First-principles data

clean Ru(0001) vs. amorphous SiO2 with 4.1 OH/nm², initial uptake of (1-ethyl-1,4-cyclohexadiene)(ethylbenzene)ruthenium after the inhibitor acetylacetone (enol) (100 Pa; a layer with a one-molecule gap in each cell wherever it stays), p_precursor = 10 Pa by transition-state theory on rev-vdW-DF2//r2SCAN+rVV10 (no better than guessing on published processes) (remark: this method missed its lab check on sticking probabilities; first steps on ideal surfaces, not a film's selectivity; one patch of a glass that a learned potential made; the limits are for a further step that takes 1 s or no time; the reference surface relaxed to a lower form; the slab has a lower form; this approach missed its lab check on selectivity; uptake on Ru(0001) is rough; uptake on SiO2 is rough) → lower estimate of log10 of the relative uptake rate, Ru(0001) vs. SiO2, at T = 150 °C -20.5, lower estimate of log10 of the relative uptake rate, Ru(0001) vs. SiO2, at T = 250 °C -16.3, lower estimate of log10 of the relative uptake rate, Ru(0001) vs. SiO2, at T = 350 °C -13.4, upper limit of the log10 uptake-rate ratio Ru(0001)/SiO2 at 150 °C -14.4, upper limit of the log10 uptake-rate ratio Ru(0001)/SiO2 at 250 °C -8.5, upper limit of the log10 uptake-rate ratio Ru(0001)/SiO2 at 350 °C -6.2